Computed values

ωB97M-V//ωB97X-D3(BJ) run on gas-phase fragmentation of the SiFClI₂⁻ anion to I⁻ and neutral SiFClI (remark: not checked against measurements) finished: 0 K dissociation energy = 1.59 eV
harmonic transition-state theory on r²SCAN+rVV10//rev-vdW-DF2 run on SiClF₃(ads) → SiF₃(ads) + Cl(ads) on NiSi(111) with mixed Ni/Si termination (remark: the same calculation in rev-vdW-DF2 missed its lab check on barriers) finished: log₁₀ of the forward rate constant kf (s⁻¹) at 200 °C = 6.4, log₁₀ of the forward rate constant kf (s⁻¹) at 300 °C = 7.4, log₁₀ of the forward rate constant kf (s⁻¹) at 400 °C = 8.1, base-10 logarithm of the per-site reverse rate constant in s⁻¹ at 300 °C and unit coverages = -5.0, log10 of the reactive sticking coefficient at 300 °C = -5.8
r²SCAN+rVV10 run on polar o-phase (Pca21) ZrO₂(001) with RhAl(110) top and bottom contacts shorted together, 8 cation planes thick, CsCl-type RhAl strained to fit the film, abrupt single-domain model, polarization counted from cubic fluorite, at the interface that the polarization points away from (remark: not checked against measurements) finished: interlayer spacing between the last cation layer of the film and the first electrode layer = 2.85 Å, vertical buckling in the electrode's terminating layer at the interface = 0.33 Å, areal Bader charge density of the nearer half of the electrode = 4.03 e/nm², mean Bader charge on the outermost oxygen atoms of the film = -1.45 e, furthest extent of the film's oxygen beyond its last cation layer towards the electrode = 1.81 Å
optB88-vdW//rev-vdW-DF2 run on elementary step CH₂C(CH₂)NH₂* → CH₂C(CH₂)NH* + H* on the Ni-terminated (100) surface of δ-Ni₂Si (axes b < a < c) (remark: the same calculation in rev-vdW-DF2 missed its lab check) finished: reaction barrier measured from the adsorbed reactant = 1.38 eV
r2SCAN meta-GGA run on nitrogen incorporated in place of oxygen in an amorphous Ga-Zn-O network (Ga-to-Zn ratio of 1 to 1), at an O site originally bonded to Ga at 1.91 Å, Zn at 1.98 Å, Zn at 2.00 Å, Zn at 2.02 Å (remark: a learned potential made the glass; not checked against measurements, and a related check on crystals missed; the RPA puts such levels lower in energy; one site in one model) finished: (+/-) CTL below the CBM = 0.69 eV
rev-vdW-DF2 run on Sc(Me-amd)3 adsorbed on Al/Sc-terminated Al3Sc(111), Me-amd: N,N'-dimethylacetamidinate (remark: this method missed its lab check) finished: E_ads (negative if bound) = -2.63 eV, formation energy ΔEf with respect to solid scandium and gaseous CH₄, NH₃ and H₂ = 7.33 eV
r²SCAN ΔSCF on r²SCAN+rVV10 geometries run on hydroxylated (1̄11) surface of monoclinic HfO₂ with 2.3 terminal and 2.3 bridging OH groups per nm², C atom (bonded to 2 H, N and C) of intact adsorbed (3-aminopropyl)triethoxysilane, coverage 0.76 per nm² (remark: not checked against measurements; partly dissociated, with a bond stretched by over 18%; a bond of the surface opens) finished: core-level C 1s binding-energy shift (relative to C bonded to 2 H, N and C in gaseous APTES) = 0.10 eV, initial-state part of the C 1s shift (relative to C bonded to 2 H, N and C in gaseous APTES) = 1.21 eV, final-state (screening) part of the C 1s shift (relative to C bonded to 2 H, N and C in gaseous APTES) = -1.11 eV
harmonic transition-state theory on RPBE//rev-vdW-DF2 run on splitting of chemisorbed CH₃NH into adsorbed CH₂NH and a hydrogen adatom on Si-terminated WSi₂(112) with the tetragonal structure finished: log₁₀ of the forward rate constant kf (s⁻¹) at 200 °C = -1.8, log₁₀ of the forward rate constant kf (s⁻¹) at 300 °C = 0.6, log₁₀ of the forward rate constant kf (s⁻¹) at 400 °C = 2.2, base-10 logarithm of the per-site reverse rate constant in s⁻¹ at 300 °C and unit coverages = 4.6
transition-state theory on CCSD(T)//PBE0-D3(BJ) run on gas-phase reaction SbH2Et → SbH + C2H6 (remark: not checked against measurements; the products need a change of spin) finished: log10 of the high-pressure-limit rate constant in s⁻¹ at 200 °C = -6.3, log10 of the high-pressure-limit rate constant in s⁻¹ at 300 °C = -2.8, log10 of the high-pressure-limit rate constant in s⁻¹ at 400 °C = -0.3
transition-state theory on r²SCAN+rVV10 run on amorphous SiO₂ surface bearing 4.1 OH groups per nm², reaction MeSH → SMe* + H* (by S-H scission, opening one of the surface's Si-O bonds; MeSH = methanethiol), 1.45 nm² cell, gas at 10 Pa (remark: this method missed its lab check on sticking probabilities; a lower path may exist; one patch of a glass that a learned potential made; the slab has a lower form; with estimated vibrations) finished: log10 of the pre-exponential factor for the reaction from the adsorbed state in s⁻¹ at 250 °C = 11.9, log k (base 10, k in s⁻¹) for the surface reaction from the adsorbed state at 250 °C = -4.2
r²SCAN ΔSCF on r²SCAN+rVV10 geometries run on β-Si₃N₄(0001) termination carrying 6.0 NH₂ + 6.0 NH per nm², O atom (in a molecule with no bond to the surface; bonded to C; accepting an H bond from N) of intact adsorbed acetic acid, coverage 0.67 per nm² (remark: not checked against measurements) finished: EB(O 1s) − EB(O 1s, O bonded to C in AcOH gas) = -2.35 eV, O 1s initial-state shift vs. C-bound O in AcOH(g) = -1.09 eV, final-state relaxation contribution to the O 1s chemical shift from oxygen bonded to carbon in the free AcOH molecule = -1.26 eV
r²SCAN-D4/SMD//B3LYP-D4 run on the aqueous cleavage of the Ge-Si bond of GeH(SiH3)F-SiH3 (a cluster model of SiGe) by HF2⁻, 3 further explicit waters, etchant at 1 mol/L, associative path (remark: this method missed its lab check) finished: free energy of the pre-reaction complex with respect to the isolated reactants at 25 °C = 21.2 kJ mol⁻¹, Gibbs free energy of the first transition state (Ge-F bond formation) relative to the separated reactants at 25 °C = 39.9 kJ mol⁻¹, Gibbs free energy at 25 °C of adduct intermediate Int1 referenced to the infinitely separated reactants = 17.1 kJ mol⁻¹, Gibbs free energy of the second intermediate (bond cleaved, new group on the central atom) relative to the separated reactants at 25 °C = 134.1 kJ mol⁻¹, G(TS3) − G(separated reactants) at 25 °C for forming the Ge–F bond with 2 H transfers = 136.5 kJ mol⁻¹, Gibbs free energy of the product complex relative to the separated reactants at 25 °C = -12.7 kJ mol⁻¹
rev-vdW-DF2 run on reaction Mo(CH2CHCH2)Cp(CO)2* + H* → Mo(CH2CHCH2)(CO)2* + CpH* on Mo(321) (remark: this method puts whole depositions too far uphill) finished: reaction energy with each species adsorbed separately = -0.38 eV
r²SCAN ΔSCF on r²SCAN+rVV10 geometries run on clean GaAs(110), N atom (in C2H6N; bonded to 2 C, and to Ga of the surface) of the adsorbed product of the step SiMe3(NMe2) → SiMe3* + NMe2*, coverage 0.74 per nm² (remark: not checked against measurements; the product may have lower forms) finished: XPS chemical shift of N 1s with respect to N bonded to 2 C and one Si in gaseous (dimethylamino)trimethylsilane = -1.65 eV, initial-state contribution to ΔEB(N 1s), referenced to the N site with one Si and 2 C neighbors in (CH3)3SiN(CH3)2(g) = 0.58 eV, relaxation contribution to the N 1s XPS chemical shift (referenced to N with 2 C and one Si as bonded neighbors in TMSDMA vapor) = -2.23 eV
rev-vdW-DF2 run on unmodified cobalt (0001), ordered monolayer of the amine C8H19N (R-NH2 → RNH2*, R = octyl), 4.76 molecules per nm², 1 per cell (remark: not checked against measurements) finished: energy of reaction per attached molecule starting from the unfunctionalised substrate and the gas (negative if downhill) = -1.37 eV, ΔE_rxn per unit area (vs uncoated surface + gas, negative if exothermic) = -6.5 eV/nm², WF of the uncoated surface = 5.23 eV
r²SCAN with HSE06 band edges run on zincblende BP (space group #216), substitutional Co on the B site (Co(B)), with the pure elements as reservoirs (remark: not checked against measurements) finished: defect formation energy E^f for a mid-gap Fermi level = 2.80 eV, equilibrium charge state for a mid-gap Fermi level = 0.00 e
r²SCAN+rVV10 run on single Ru adatom at a B step (with a triangular microfacet) of Ru(0001), with Ag in every third edge site (remark: the adatom is metastable, as it's lower once it enters or rearranges the surface; the program warned about an electronic state; functionals disagree on its spin; the slab's magnetism may be an artefact; the added element's arrangement is assumed) finished: adsorption energy difference between the foot of the step and the terrace (step minus terrace, negative if the step is favored) = -0.670 eV
r²SCAN+SOC run on SrCuP (space group P63/mmc), r2SCAN structure (remark: its Fermi surface is small, so slight doping could change this greatly; it has a gap, or nearly one, in some functional, so may be no metal) finished: G/A (ballistic) across (0001) = 0.0120 ×10¹⁵ S/m², G/A (ballistic) across (101̄0) = 0.0257 ×10¹⁵ S/m², G/A (ballistic) across (112̄0) = 0.0256 ×10¹⁵ S/m², G/A (ballistic) across (101̄1) = 0.0242 ×10¹⁵ S/m²
rev-vdW-DF2 run on cyclo-CCCCHCHCH adsorption structure on Ir(211) (remark: this method missed its lab check) finished: formation energy w.r.t. CH₄(g) + H₂(g) = 6.01 eV
DFT (PBEsol) run on wurtzite Ga0.75Sc0.25N with Al on 16.7% of the cation sites, stress-free, one quasi-random Ga28Sc12Al8N48 cell, single domain (remark: not checked against measurements) finished: piezoelectric stress coefficient e33 = 1.66 C/m², piezoelectric stress coefficient e31 = -0.55 C/m², piezoelectric stress coefficient e15 = -0.27 C/m², effective piezoelectric stress coefficient e31,f of a clamped film = -1.34 C/m²
r²SCAN+rVV10 run on wurtzite-structure Al₀.₆₇Sc₀.₃₃N with 8.33% of its cation sites occupied by La, (0001) film at 0% biaxial strain, one quasi-random Al28Sc16La4N48 cell (remark: this method missed its lab check) finished: thickness coupling coefficient kt² = 16.7 %
PBEsol + Kubo-Greenwood run on cubic hafnium nitride (HfN) (space group #225), random distribution of Cl on the N sublattice, 5.8 per 100 lattice sites, or 12% of the N sites, atoms at rest, averaged over directions (remark: not checked against measurements) finished: electrical resistivity in the T → 0 limit = 32.8 μΩ cm, residual resistivity per unit defect concentration = 5.7 μΩ cm per % of sites
ωB97M-V//ωB97X-D3(BJ) run on gaseous OsF, name: osmium monofluoride finished: Os 6s character of the orbital vacated on vertical ionization = 71 %, Os 5d character of the orbital vacated on vertical ionization = 28 %, r.m.s. radius of the orbital that loses an electron on vertical ionisation = 1.6 Å
r2SCAN meta-GGA run on amorphous phase of InGaZnO₄ (270 K/ps quench), O atom (bonded to 1 In and 2 Ga; 3.01 Å from the defect) at interstitial H (charge -1; as a hydroxyl; nearest metals Zn at 2.6 Å, In at 2.6 Å, In at 2.7 Å, Ga at 3.0 Å and In at 3.4 Å) (remark: such values missed their lab check; a learned potential made the glass; metals trap two of the electrons, and in HSE06 such forms are almost never as stable as charge +1) finished: oxygen-17 quadrupolar coupling C_Q = 5.06 MHz, asymmetry parameter of the nuclear quadrupole interaction = 0.61
B2GP-PLYP-D3(BJ)//ωB97X-D3(BJ) run on gas-phase dissociative electron attachment e⁻ + As(SiMe3)Cl2 → As(SiMe3)Cl⁻ + Cl (remark: not checked against measurements) finished: thermodynamic threshold energy at 0 K = 1.49 eV
ωB97M-V/SMD//B3LYP-D4 with no outer waters run on [Cu(C₂H₃N₃)(OH)] in aqueous solution, linear, singlet, ligand bound by 1 ring N, protonated at ring N; ligand, in any protonation state: 1,2,4-triazole finished: Cu IAO atomic charge = 0.68 e, intrinsic atomic orbital charge on the 1,2,4-triazole ligand = 0.14 e, IAO charge on the hydroxide ligand = -0.82 e, highest IAO charge on any H atom = 0.390 e
ωB97X-D3(BJ) run on gaseous IrF3(NH2)⁺, triplet, cation of: amidotrifluoroiridium (remark: a ground state's spin is unsure) finished: smallest iridium–fluorine internuclear separation (central atom to ligand) = 1.804 Å, maximum centre-to-ligand Ir–F distance = 1.822 Å, R_Ir–N = 1.900 Å, minimum bond angle θ(F–Ir–F) = 93 °, widest angle at iridium between two Ir–F bonds = 175 °, narrowest F–Ir–N angle = 87 °
r²SCAN+rVV10 run on hydrogen-terminated Si(001)-2×1 surface with SB steps in the non-rebonded configuration, reaction Cl(g) + H* → HCl(g) (abstraction by a radical) at a surface Si atom at a step's edge, 4.73 nm² cell (remark: not checked against measurements; other bonds change too) finished: ΔE_rxn from the separated reactants to the separated products = -1.13 eV, product-complex energy relative to the separated reactants (products adsorbed, not yet desorbed) = -1.37 eV, ΔE_des of the gaseous product = 0.24 eV
DFT (PBEsol) run on polar Pca2₁ phase of ZrO₂ with 3.12 cat.% Al and F on 1.56% of anion sites, stress-free, one quasi-random Zr31AlO63F cell, single domain, axis 1 the long one and 3 along the polarization as counted from fluorite (remark: not checked against measurements) finished: piezoelectric strain constant d33 = -2.3 pm/V, piezoelectric strain constant d31 = -3.3 pm/V, piezoelectric strain constant d32 = -3.0 pm/V, piezoelectric strain constant d15 = -4.1 pm/V, piezoelectric strain constant d24 = 9.6 pm/V, d33,f (clamped film, along c) = -4.28 pm/V
r²SCAN+rVV10//rev-vdW-DF2 run on AlI surface species on an Al₃Ti(110) slab with aluminum termination (remark: the same calculation in rev-vdW-DF2 missed its lab check on binding energies) finished: adsorption Gibbs free energy ΔG_ads(T, p) at T = 200 °C and p = 10 Pa, harmonic approximation = -1.41 eV, adsorption Gibbs free energy ΔG_ads(T, p) at T = 300 °C and p = 10 Pa, harmonic approximation = -1.17 eV, adsorption Gibbs free energy ΔG_ads(T, p) at T = 400 °C and p = 10 Pa, harmonic approximation = -0.93 eV
RPBE run on rhombohedral calcium silicide (CaSi₂) (space group #166), Si self-interstitial (Siᵢ) (remark: the same calculation in r2SCAN missed its lab check on diffusion in compounds) finished: Em in the basal plane = 0.13 eV, activation energy for diffusion in the basal plane (formation + migration), stoichiometric crystal at 300 °C = 2.16 eV
transition-state theory on r²SCAN+rVV10 run on bare C54-TiSi₂(001) slab, MoO2Br2 adsorbed, 1.57 nm² cell, gas at 10 Pa (remark: not checked against measurements; includes a rearrangement of the surface; the slab has a lower form) finished: common logarithm of the fraction of sites occupied by the intact molecule at equilibrium at 250 °C, disregarding reactions = 0.0